DFT results

Formula; Space group; Functional; Result
cubic CuGaAl; F-43m, cubic; DFT-r2SCAN; ρ(300 K) 4.7 μΩ cm
TaV2C; Cmcm; DFT-r2SCAN; lowest optical-branch frequency at the BZ center (negative for an imaginary mode) 133.2 cm-1